Computed values

Ga on Si's site at the intrinsic stacking fault on (111) in Si (space group Fd-3m) (charge -1) was studied in r²SCAN (VASP) (remark: not checked against measurements; may be wrong, to judge by measurements), where its E$_{seg}$ at the site nearest the fault plane, negative for binding equals -0.035 eV.
Within RPBE on r²SCAN geometries, Hf on Ag's site at the top of the slip by 1/6[11-2] on (111) in Ag (space group Fm-3m) (remark: not checked against measurements) is found to have an E$_{seg}$ at the site nearest the fault plane, negative for binding of 0.025 eV and a segregation energy at the lowest-energy site near the fault (negative = bound) of -0.001 eV.
Within DFT (r2SCAN), W substituting for Ta at the unstable stacking fault for 1/2[1-11] slip on (110) in cubic elemental tantalum (space group Im-3m) (remark: not checked against measurements) is found to have an E$_{seg}$ at the site nearest the fault plane, negative for binding of 0.219 eV, a segregation energy at the lowest-energy site near the fault (negative = bound) of -0.002 eV and a Δγ per 1% of sites (dilute random solution estimate) of 10.9 mJ/m².
Within BEEF-vdW on rescaled rev-vdW-DF2 geometries, the Br_Si defect 3.0 Å beneath the Co/Si-terminated (100) surface of CoSi (remark: the same calculation in rev-vdW-DF2 missed its lab check on pure metals) is found to have a segregation energy ΔE$_{seg}$ referenced to a like site 4.4 Å beneath the surface (negative values favour this site) of -0.32 eV.
Within RPBE on r²SCAN geometries, Zr_Ru at the (112) APB in cubic ruthenium monoaluminide (space group Pm-3m) (displacement vector 1/2[11-1], after lateral displacement from the ideal structure) (remark: not checked against measurements) is found to have an E$_{seg}$ at the site nearest the fault plane, negative for binding of -0.749 eV.
Within HSE06 on r²SCAN geometries (VASP), Tl on Si's site at the double Shockley stacking fault (6,2) on (0001) in SiC (space group P63mc) (4H polytype, Zhdanov numbers counted towards the Si face, charge -1) (remark: not checked against measurements; uncertain by about 0.01 eV from the potential step across the fault) is found to have a segregation energy (on the site nearest the fault plane, negative if bound, from the bulk's hexagonal site, from the side of the polar fault on which the guest's energy is lower) of 0.208 eV and a segregation energy (on the lowest site near the fault, negative if bound, from the bulk's hexagonal site, from the side of the polar fault on which the guest's energy is lower) of 0.069 eV.
Within DFT (r2SCAN), Pt on Ru's site at the top of the slip by 1/3[1-100] on (0001) in Ru (space group P63/mmc) (remark: not checked against measurements; the reference site may not be converged) is found to have an E$_{seg}$ at the site nearest the fault plane, negative for binding of -0.356 eV and a Δγ per 1% of sites (dilute random solution estimate) of -14.5 mJ/m².
Within BEEF-vdW on rescaled rev-vdW-DF2 geometries, Ta in place of one Ni atom in the top plane of the Ni-terminated δ-Ni2Si(100) surface (axes b < a < c) (remark: the same calculation in rev-vdW-DF2 missed its lab check on pure metals; run without spin, though it may be magnetic; reference state: run without spin, though it may be magnetic) is found to have a segregation energy ΔE$_{seg}$ referenced to a like site 4.4 Å beneath the surface (negative values favour this site) of 0.62 eV.
Within r²SCAN+rVV10 on rescaled rev-vdW-DF2 geometries, the Al-terminated NiAl(100) slab with one O atom substituted for Al in its uppermost atomic plane (structural relaxation displaces oxygen from the site) (remark: the same calculation in rev-vdW-DF2 missed its lab check on pure metals; metastable, as the impurity lies over 1 eV lower away from the site) is found to have a segregation energy ΔE$_{seg}$ referenced to a like site 5.7 Å beneath the surface (negative values favour this site) of -2.66 eV.
Within RPBE on r²SCAN geometries, Cu on Ti's site at the top of the slip by 1/2[1-10] on (110) in TiN (space group Fm-3m) (remark: not checked against measurements) is found to have an E$_{seg}$ at the site nearest the fault plane, negative for binding of -0.764 eV.
Substitutional Si solute on the In site at the (0001) deformation fault (I2) in hexagonal indium mononitride (space group P6$_3$mc) (q = +1) was studied in DFT (r2SCAN) (remark: not checked against measurements), where its dopant segregation energy at the site closest to the fault plane, taken from the side of the polar fault with the lower dopant energy, negative values meaning segregation is favored equals 0.125 eV and its dopant segregation energy at the most favorable site near the fault, taken from the side of the polar fault with the lower dopant energy, negative values meaning segregation is favored equals 0.001 eV.
Os on Mo's site at the coherent twin boundary on (112) in Mo (space group Im-3m) was studied in DFT (r2SCAN) (remark: not checked against measurements), where its E$_{seg}$ at the site nearest the fault plane, negative for binding equals -0.387 eV and its segregation energy at the lowest-energy site near the fault (negative = bound) equals -0.396 eV.
Substitutional Mg solute on the Hf site at the (0001) deformation fault (I2) in hexagonal hafnium metal (space group P6$_3$/mmc) was studied in DFT (r2SCAN) (remark: not checked against measurements), where its E$_{seg}$ at the site nearest the fault plane, negative for binding equals -0.168 eV.
Cd_Ga at the (110) APB in cubic gallium monophosphide (space group F-43m) (after in-plane rigid-body translation from the ideal configuration, in the -1 charge state) was studied in PBEsol on rescaled r²SCAN geometries (VASP) (remark: not checked against measurements; the reference site may not be converged), where its E$_{seg}$ at the site nearest the fault plane, negative for binding equals 0.179 eV and its segregation energy at the lowest-energy site near the fault (negative = bound) equals -0.151 eV.
Within RPBE on r²SCAN geometries, substitutional Pd solute on the Ti site at the (0001) deformation fault (I2) in hexagonal titanium (space group P6$_3$/mmc) (remark: not checked against measurements) is found to have an E$_{seg}$ at the site nearest the fault plane, negative for binding of -0.143 eV and a segregation energy at the lowest-energy site near the fault (negative = bound) of -0.169 eV.
Si_B at the (111) CTB in cubic boron nitride (space group F-43m) (rotational twin, defect charge q = +1) was studied in PBEsol on r²SCAN geometries (remark: not checked against measurements), where its dopant segregation energy at the site closest to the fault plane, taken from the side of the polar fault with the lower dopant energy, negative values meaning segregation is favored equals -0.032 eV and its dopant segregation energy at the most favorable site near the fault, taken from the side of the polar fault with the lower dopant energy, negative values meaning segregation is favored equals -0.125 eV.
Fe_Al at the (110) APB in cubic rhodium aluminide (space group Pm-3m) (displacement vector 1/2[1-11], after lateral displacement from the ideal structure) was studied in DFT (r2SCAN) (remark: not checked against measurements), where its E$_{seg}$ at the site nearest the fault plane, negative for binding equals 0.047 eV.
As substituting for Rh at an intrinsic stacking fault (ISF) on (111) in cubic elemental rhodium (space group Fm-3m) was studied in DFT (r2SCAN) (remark: not checked against measurements), where its E$_{seg}$ at the site nearest the fault plane, negative for binding equals -0.112 eV.
Sb substituting for Al at an intrinsic stacking fault (ISF) on (111) in cubic aluminium (space group Fm-3m) was studied in PBEsol on rescaled r²SCAN geometries (VASP) (remark: not checked against measurements), where its E$_{seg}$ at the site nearest the fault plane, negative for binding equals -0.120 eV.
Within RPBE on r²SCAN geometries, Zr substituting for Au at the unstable stacking fault for 1/6[11-2] slip on (111) in cubic gold (space group Fm-3m) (remark: not checked against measurements) is found to have an E$_{seg}$ at the site nearest the fault plane, negative for binding of 0.051 eV and a segregation energy at the lowest-energy site near the fault (negative = bound) of -0.004 eV.
Within PBEsol on rescaled r²SCAN geometries (VASP), B substituting for In at an intrinsic stacking fault (ISF) on (111) in cubic indium monophosphide (space group F-43m) (q = 0) (remark: not checked against measurements) is found to have an E$_{seg}$ at the site nearest the fault plane, negative for binding of 0.026 eV and a segregation energy at the lowest-energy site near the fault (negative = bound) of -0.020 eV.
Substitutional Zr solute on the Ga site at the (0001) deformation fault (I2) in hexagonal gallium mononitride (space group P6$_3$mc) (q = +1) was studied in DFT (r2SCAN) (remark: not checked against measurements), where its dopant segregation energy at the site closest to the fault plane, taken from the side of the polar fault with the lower dopant energy, negative values meaning segregation is favored equals 0.235 eV and its dopant segregation energy at the most favorable site near the fault, taken from the side of the polar fault with the lower dopant energy, negative values meaning segregation is favored equals 0.009 eV.
Within PBEsol on r²SCAN geometries, Al_Ir at the (111) CTB in cubic iridium (space group Fm-3m) (remark: not checked against measurements; the reference site may not be converged) is found to have an E$_{seg}$ at the site nearest the fault plane, negative for binding of -0.135 eV and a segregation energy at the lowest-energy site near the fault (negative = bound) of -0.114 eV.
Within HSE06 on r²SCAN geometries, interstitial Na atom at an intrinsic stacking fault (ISF) on (111) in cubic zinc monoselenide (space group F-43m) (q = +1) (remark: not checked against measurements) is found to have a minimum segregation energy over sites in the planar fault, for the side of the polar fault on which the defect has the lower energy, negative if bound to the fault of -0.329 eV.
Bi_N at the (11-20) prismatic stacking fault in hexagonal aluminium nitride (space group P6$_3$mc) (1/2[1-101] shift, net charge 0 in units of the elementary charge) was studied in HSE06 on r²SCAN geometries (remark: not checked against measurements), where its E$_{seg}$ at the site nearest the fault plane, negative for binding equals -1.651 eV.
Within PBEsol on rescaled r²SCAN geometries (VASP), Ca substituting for In at an intrinsic stacking fault (ISF) on (111) in cubic indium monoarsenide (space group F-43m) (q = -1) (remark: not checked against measurements; uncertain by about 0.005 eV from the potential step across the fault) is found to have a dopant segregation energy at the site closest to the fault plane, taken from the side of the polar fault with the lower dopant energy, negative values meaning segregation is favored of -0.073 eV.
Tl substituting for In at an intrinsic stacking fault (ISF) on (111) in cubic indium monoantimonide (space group F-43m) (q = 0) was studied in HSE06 on r²SCAN geometries (VASP) (remark: not checked against measurements), where its E$_{seg}$ at the site nearest the fault plane, negative for binding equals 0.000 eV and its segregation energy at the lowest-energy site near the fault (negative = bound) equals -0.004 eV.
Within PBEsol on r²SCAN geometries, substitutional Co solute on the Zn site at the (0001) deformation fault (I2) in hexagonal zinc monoxide (space group P6$_3$mc) (q = 0) (remark: not checked against measurements) is found to have an E$_{seg}$ at the site nearest the fault plane, negative for binding of -0.022 eV.
Within DFT (r2SCAN), tantalum on the scandium sublattice at an SISF on (111) in cubic scandium trialuminide (space group Pm-3m) (displacement vector 1/3[-1-12]) (remark: not checked against measurements; the reference site may not be converged) is found to have an E$_{seg}$ at the site nearest the fault plane, negative for binding of 0.052 eV, a segregation energy at the lowest-energy site near the fault (negative = bound) of -0.046 eV and a Δγ per 1% of sites (dilute random solution estimate) of 1.9 mJ/m².
Within RPBE on r²SCAN geometries, Cd on Cu's site at the coherent twin boundary on (111) in Cu (space group Fm-3m) (remark: not checked against measurements) is found to have an E$_{seg}$ at the site nearest the fault plane, negative for binding of -0.024 eV.
Within r²SCAN (VASP), Y on Ga's site at the antiphase boundary on (110) in GaSb (space group F-43m) (charge 0) (remark: not checked against measurements) is found to have an E$_{seg}$ at the site nearest the fault plane, negative for binding of 0.613 eV and a segregation energy at the lowest-energy site near the fault (negative = bound) of -0.057 eV.
Within PBEsol on rescaled r²SCAN geometries (VASP), Na interstitial at the (111) CTB in cubic gallium monoarsenide (space group F-43m) (rotational twin, defect charge q = +1) (remark: not checked against measurements; uncertain by about 0.005 eV from the potential step across the fault) is found to have a minimum segregation energy over sites in the planar fault, for the side of the polar fault on which the defect has the lower energy, negative if bound to the fault of -0.418 eV.